First-principles data

With DFT-PBEsol, we obtain for BeMgGe2As4 [I-4, #82] a Debye temperature from elastic wave velocities of 327.1 K.